{"compound": "BaBiCs", "space_group": "P4/nmm, #129", "method": "r2SCAN+rVV10", "shear modulus of elasticity [GPa]": 5, "Young's modulus E [GPa]": 13.3}